Calculated properties

GaKPH (P3m1, trigonal)
functional: GW (G0W0@HSE06)
calculated minimum direct energy gap: 3.431 eV

VTlCs2Se4 (I-42m, tetragonal)
functional: evGW0@PBEsol
calculated minimum direct energy gap: 3.616 eV